Calculated properties

NiAl (Pm-3m), randomly placed Sb atoms on Al sites, 11.8 per 100 lattice sites, or 24% of the Al sites by DFT-PBEsol (remark: a cell changed shape, which a film might not allow) → RMS atomic displacement from lattice sites 0.21 Å, peak principal strain w.r.t. the perfect crystal of equal volume, any cell, error up to 2 percentage points 3.2 %
one C atom on a suspended h-BN monolayer with a six-atom vacancy formed by removing one ring by RPBE-D3(0) on r2SCAN+rVV10 geometries (remark: barely checked against measurements) → adsorption energy E_ads at the most favourable site (referenced to the free atom, positive means bound) 6.15 eV, energy relative to an adatom on the pristine sheet, at its deepest site -5.12 eV
cubic yttrium(III) oxide, Hf-for-Y substitution (HfY), at the Y site with 6 O neighbors (average distance 2.28 Å), spin moment 0 μB in the +1 charge state and 1 μB in the 0 charge state, with the +1 charge state in a metastable structure by HISS (remark: the host also self-traps holes; such values missed their lab check) → free-to-bound emission linewidth at 0 K (hole capture in charge state 0) 0.58 eV
amorphous gallium-zinc oxide (1:2 Ga:Zn), Ga atom (bonded to 4 O and 1 H; to 4 O without the defect; 1.72 Å from the defect) at interstitial H (charge -1; as H on metal; nearest metals Zn at 1.7 Å, Ga at 1.7 Å, Ga at 2.7 Å, Zn at 2.8 Å and Zn at 3.1 Å) by DFT-r2SCAN (remark: such values missed their lab check; a learned potential made the glass; usually not the lowest form at this charge) → ⁷¹Ga quadrupole coupling constant (C_Q) 9.3 MHz, quadrupolar asymmetry parameter ηQ 0.60
ferroelectric orthorhombic hafnium dioxide, Sr-for-Hf substitution adjacent to a H interstitial defect (Sr_Hf–H_i), charge 0, spin 1/2, about C1 symmetry, nucleus: Hf with 7 O at 2.01 to 2.27 Å, 3.99 Å from the atom with the most spin by DFT-HSE06 (remark: this charge is never the stable one; the electron may be partly the host's own; the isotropic part lacks core polarization) → principal component of A(¹⁷⁷Hf) with the smallest absolute value 14.9 MHz, principal component of A(¹⁷⁷Hf) with the second-largest magnitude 15.2 MHz, hafnium-177 hyperfine interaction tensor eigenvalue farthest from zero 29.4 MHz
clean GaAs(110), reaction Si2H6(g) → SiH3* + SiH3* (dissociative adsorption; SiH3 goes to the Ga atom and SiH3 to the As atom) at two bonded surface atoms (bare Ga and bare As), 1.35 nm² cell by r2SCAN+rVV10 → ZPE correction to the activation barrier, relative to the adsorbed state -0.04 eV, ZPE(TS) − ZPE(separated reactants) -0.02 eV, ΔE_ZPE of adsorption, prior to reaction 0.03 eV, change in zero-point energy from the separated reactants to the product 0.03 eV
amorphous oxide with a metal composition of In:Ga:Zn = 10:1:1, O atom (bonded to 2 In, 1 Ga and 1 Zn; 2.98 Å from the defect) at an O vacancy holding one H (charge +1; as H on metal; the missing O was bonded to 3 In and 1 Ga; nearest metals Ga at 1.9 Å, In at 2.3 Å, In at 2.5 Å, In at 2.8 Å and In at 3.5 Å) by DFT-r2SCAN (remark: not checked against measurements; a learned potential made the glass; without the cell's charged background, about 0.2 eV higher per unit of positive charge; with the core hole its sign may differ) → initial-state O 1s binding energy relative to the average for oxygen in the defect-free film 0.77 eV, change in the atom's initial-state O 1s binding energy on introducing the defect 0.10 eV
amorphous In-Zn oxide (In:Zn = 1:2), hydroxyl's O at interstitial H (charge +1) by r2SCAN with half a core hole (remark: such values missed their lab check; a learned potential made the glass; some sites aren't minima in HSE06; some sites include a lasting rearrangement of the glass) → site-averaged oxygen K-edge X-ray absorption centroid shift (27 sites, each referenced to the same atom without the defect) 1.43 eV, lowest value over 27 sites of the oxygen K-edge X-ray absorption centroid shift, referenced to the same atom without the defect 1.11 eV, O K-edge absorption centroid shift relative to the same atom without the defect, maximum over 27 sites 1.77 eV, SD (1σ) of the shift in O K-edge XANES centroid energy over 27 sites 0.17 eV, centroid shift of the O K-edge X-ray absorption, same atom with versus without the defect, mean over 3 sites bonded to 2 In 1.38 eV, 6-site average of the K-edge NEXAFS centroid shift for O bonded to 2 In and 1 Zn, with respect to the same atom in the defect-free cell 1.50 eV
amorphous oxide with a metal composition of In:Ga:Zn = 3:1:1, In atom (with a share of the trapped electrons; neighbours O at 2.09, 2.15 and 2.17 Å; nearest metal Zn at 2.60 Å; 4.52 Å from the defect) at interstitial H (charge -1; as a hydroxyl; nearest metals Zn at 2.4 Å, In at 2.6 Å, Ga at 2.6 Å, In at 2.7 Å and In at 2.9 Å) by LAK on r2SCAN geometries (remark: such values missed their lab check, which had only other elements; a learned potential made the glass; metals trap two of the electrons, and in HSE06 such forms are almost never as stable as charge +1; includes a lasting rearrangement of the glass) → ¹¹⁵In NQCC (C_Q) -286 MHz, quadrupolar asymmetry parameter ηQ 0.70
the product complex of the gas-phase ligand exchange Cu(dmap)2 + AlH(CH3)2 → CuH(dmap) + Al(dmap)(CH3)2, doublet; dmap: 1-dimethylamino-2-propoxide by ωB97M-V//ωB97X-D3(BJ) (remark: not checked against measurements) → 298 K enthalpy referenced to the isolated reactants -260.5 kJ/mol
N_O near the a-Al2O3/a-InGaZn4O7 interface, 2.2 Å into the a-InGaZn4O7 from interface 1 by TASK (remark: one site in one model; a metastable level in HSE06; the glass itself may hold the carrier; includes a wider rearrangement of the stack; the same calculation in HSE06 missed its lab check) → (+3/+2) charge transition level above the a-InGaZn4O7 VBM 0.87 eV, (+2/+1) charge transition level above the a-InGaZn4O7 VBM 0.22 eV
3C-SiC (F-43m), interstitial N, net spin 0 μB at charge +1 and 1 μB at charge 0 by r2SCAN + one-dimensional multiphonon theory with HSE06 coupling (remark: the spin is unsure; a lower electronic state was found; other routes probably dominate; such values missed their lab check badly, and real capture can be far faster) → direct NMP electron capture cross section, 300 K, charge state +1 2.1e-21 cm²
gas-phase reaction Hf(CH3O)3Cp + Si(OH)3(Si(OH)3) → Hf(Si(OH)3)(CH3O)2Cp + Si(OH)3(OCH3), second reactant: a molecular model of an oxygen vacancy, which is an Si-Si bond; surface modeled: silica by ωB97X-D3(BJ) → length of the newly formed Hf–Si bond in the first product 2.70 Å, Mayer bond order of the new Hf-Si bond in the first product 0.90, q_Hf (Hirshfeld, product 1) 0.59 e, length of the new silicon–oxygen bond in the second reaction product 1.63 Å, BO_Mayer(Si–O) of the new bond in product 2 1.20, Hirshfeld charge at the Si center of the second product 0.56 e
amorphous indium-gallium oxide (1:5 In:Ga), O atom (neighbours Ga at 1.98 Å (which has 5 O), Ga at 1.99 Å (5 O), In at 2.08 Å (4 O)), pristine, quenched model 7, 1 eV broadening, energies calibrated against the measured ZnO peak by r2SCAN with half a core hole (remark: such values missed their lab check; a learned potential made the glass) → O K-edge XANES onset energy at σ = 0.25 Mb 530.89 eV, E_centroid (O K-edge XAS, 528–548 eV) 538.98 eV, location of the 1st of 4 maxima in the O K-edge absorption cross-section 534.5 eV, O K-edge absorption peak energy (2nd of 4 peaks) 538.4 eV, energy position of peak 3 of 4 in the O K-edge absorption spectrum 541.0 eV, energy of the 4th of 4 peaks in the oxygen K-edge X-ray absorption spectrum 545.4 eV
ZnInGaO4 (R3m), vacancy on O's site, ordered model, (1 Zn + 3 In)-coordinated O site, neutral by PBEsol (partly with r2SCAN force constants) + T-matrix (remark: not checked against measurements; the real, disordered material conducts heat much less well; a lower structure may have been missed; this charge state may not be the stable one) → lowest resonant phonon-scattering frequency, sharp or broad, from the scattering phase shifts 1.6 THz
adsorbed OH on a bare α-Al2O3 (1-102) surface, 0.82 intact molecules per nm² by r2SCAN+rVV10 (remark: the gap nearly closes, so it's sensitive to the cell and method) → Bader charge on the adsorbate (net, positive for electron loss) -0.54 e, vacuum level shift upon adsorption 0.36 eV, absolute Hirshfeld spin moment of the adsorbate 0.37 Bohr magnetons
Si(100)-2×1 surface saturated with H–Si–Si–NH2 dimers, all oriented the same way within a row, O atom (in C5H2F6O2; bonded to H and C; accepting an H bond from N, donating an H bond to O) of reacted hexafluoroacetylacetone (enol) (inserted into a surface Si-Si bond), at a coverage of 0.85/nm² by r2SCAN on r2SCAN+rVV10 geometries (remark: other products may be lower) → Bader effective charge of oxygen in the ground state -1.22 e, Bader charge of O with the core hole (hole charge included) -0.74 e, change in adsorbate Bader electron population from the ground state to the core-hole state (overestimates electron transfer) 0.19
amorphous gallium-zinc oxide (2:1 Ga:Zn), Ga atom (bonded to 4 O at 1.82 to 1.88 Å) (the higher in coupling of 2 such), quenched sample no. 8, free of defects by r2SCAN with semicore states (remark: such values missed their lab check; a learned potential made the glass; the sign means little, as η is near 1) → ⁷¹Ga quadrupole coupling constant (C_Q) -15.0 MHz
the gas-phase dissociation Ti(NMe2)3(SMe)⁻ → Ti(NMe2)2(SMe) + NMe2⁻ by ωB97M-V//ωB97X-D3(BJ) (remark: not checked against measurements) → dissociation energy (T = 0 K) 3.71 eV
molybdenum(IV) telluride (MoTe2) (P6_3/mmc), (0001) face, 2H, 28.4 Å slab (1×1 cell, relaxed), 3.52 Å between the cleaved atomic planes, Te outermost on both surfaces by r2SCAN+rVV10 (remark: may be a surface state) → ionization potential (IP) of the highest occupied state 4.97 eV
thermal ALD of Mo on Mo(111) using CpMo(CO)2(NO) followed by NH3, doses: 10 Pa for 2 s then 100 Pa for 10 s, with 5 s purges by a mean-field microkinetic model on r2SCAN+rVV10//rev-vdW-DF2 (worse than guessing on published processes) (remark: this model missed its lab check; the precursor already loosens a ligand as it lands; the model has no sink for the precursor's carbon, so any that stays limits growth; saturation is unsure, as dense layers rebuild the surface; no growth of Mo, with solid MoC favoured; that may be false, as this functional puts deposition too far uphill) → net per-cycle Mo growth at 300 °C 0.00 atoms/nm², net per-cycle Mo growth at 400 °C 0.00 atoms/nm²
the gas-phase protolysis Cu(dmap)2 + CH3CH(CH3)OH → Cu(CH3CH(CH3)O)(dmap) + Hdmap, Hdmap: 1-dimethylamino-2-propanol, dmap: 1-dimethylamino-2-propoxide by transition-state theory with Eckart tunneling on ωB97M-V//ωB97X-D3(BJ) (remark: this method missed its lab check on rates; in ωB97M-V at 300 °C it's limited by the products' separation, so only an upper bound; overstated, as the saddle lies below the reactants) → log10 k_HPL at 100 °C (k in cm³/molecule/s) -20.2, log10 k_HPL at 200 °C (k in cm³/molecule/s) -17.7, log10 k_HPL at 300 °C (k in cm³/molecule/s) -16.1, log10 k_HPL at 400 °C (k in cm³/molecule/s) -15.7
hydrogen loss from adsorbed N(CH3)2 (N(CH3)2* → CH3NCH2* + H*) on the Ni/Si-terminated NiSi(010) slab with bulk axes b < a < c by RPBE//rev-vdW-DF2 (remark: the barrier may be too low, as DFT didn't follow the whole path) → activation barrier relative to the adsorbed reactant 0.66 eV
cubic SrTiO3 (Pm-3m) doped with Sb on 12.5% of the Ti sites (2.1×10²¹ cm⁻³), neutral dopants in a periodic supercell, undoped r2SCAN lattice parameters, without SOC by HSE06 on r2SCAN geometries (remark: not checked against measurements; forms that distort the whole host were lower) → band velocity at EF normalised to the undoped value after correction for band folding by the dopant array 0.93, fraction of spectral weight remaining in the unfolded band at the Fermi surface (FS) 90 %, proportion of the band's wavefunction weight on Sb sites at E = EF 0.6 %, projected weight of the undoped band on the atom to be replaced, at the Fermi surface 12 %
hydroxylated β-Ga2O3(010) with 5.8 terminal and 5.8 bridging OH/nm², reaction O-H* + SnCl4 → O-SnCl3* + HCl (first ligand exchange), 1.37 nm² supercell by RPBE//r2SCAN+rVV10 (remark: r2SCAN+rVV10 missed its lab check on barriers) → activation barrier from the adsorbed state 1.30 eV, apparent barrier referenced to separated reactants 1.11 eV, Ea,rev (from adsorbed products) 0.17 eV
MgF2(110), ligand transfer F* + AlCl(CH3)2 → CH3* + AlFCl(CH3), which hands CH3 to a top Mg atom (originally bonded to 5 F), 1.58 nm² cell by ωB97M-V//r2SCAN+rVV10 (remark: not checked against measurements; the product has a lower form) → energy of reaction between the separated reactants and the separated products 1.98 eV, reaction energy of the product desorption step 2.67 eV
zinc-blende AlP (F-43m), La on Al's site, neutral, 1e20 defects/cm³ by r2SCAN + T-matrix and Boltzmann transport (remark: this method missed its lab check) → lattice thermal conductivity (LTC) at T = 200 K 47.1 W/m·K, lattice thermal conductivity (LTC) at T = 400 K 31.5 W/m·K, lattice thermal conductivity (LTC) at T = 600 K 23.6 W/m·K
MgO (Fm-3m), Al on Mg's site next to N on O's site, charge +1, spin 1/2, about C2v symmetry, nucleus: O with 6 Mg at 2.08 to 2.11 Å, 3.01 Å from the atom with the most spin, mean of 2 alike by DD-PBE0 on HSE06 geometries → ¹⁷O A_iso 1.51 MHz, ¹⁷O anisotropic hfi parameter (A∥ − a)/2 -0.12 MHz, CQ(¹⁷O) 0.37 MHz, spin density integrated over the atom's Voronoi cell -0.002 electrons
Σ5 (310)[001] symmetric tilt coincidence-site-lattice boundary in CsCl-type RhAl with Mg occupying the Rh site, A = 0.84 nm² per solute by DFT-PBEsol (remark: not checked against measurements) → lowest segregation energy, referenced to a substitutional site in bulk RhAl (negative values favour segregation) -1.65 eV
clean TiN(100) surface, C atom (in CH3; bonded to 3 H, and to Ti of the surface) of the adsorbed product of the step GaMe3 → GaMe2* + Me*, at a coverage of 0.86/nm² by RPBE ΔSCF on r2SCAN+rVV10 geometries (remark: not checked against measurements; the program warned about the relaxation's electronic state; the product may have lower forms) → chemical shift ΔEb of the C 1s core level, vacuum-referenced by adding the adsorbate-free surface's work function, relative to C bound to 3 H and Ga in an isolated Ga(CH3)3 molecule -3.85 eV
the gas-phase abstraction SiH2I2 + NH2 → SiHI2 + NH3 by r2SCAN-D4//ωB97X-D3(BJ) (remark: the same calculation in ωB97M-V missed its lab check on activation energies) → enthalpy of the doublet transition state relative to the separated reactants at 298 K -8.8 kJ/mol
amorphous oxide with a metal composition of In:Ga:Zn = 3:2:1, O atom (of a hydroxyl; neighbours Zn at 1.97 Å (which has 5 O), Zn at 2.16 Å (4 O), In at 2.22 Å (6 O); H at 0.984 Å; 0.98 Å from the defect) at interstitial H (charge +1; as a hydroxyl; nearest metals Zn at 2.4 Å, In at 2.5 Å, Zn at 2.5 Å, Ga at 2.6 Å and Zn at 2.7 Å) by LAK on r2SCAN geometries (remark: such values missed their lab check; a learned potential made the glass) → ¹⁷O QCC (C_Q) -5.28 MHz, quadrupolar asymmetry parameter ηQ 0.64